- L12 FeNi3 [Pm-3m]: MEAM (force field) (remark: doubtful: the cell and its end members may not have kept one structure) alloy formation energy referenced to the Fm-3m phases of nickel and iron -99.01 meV per atom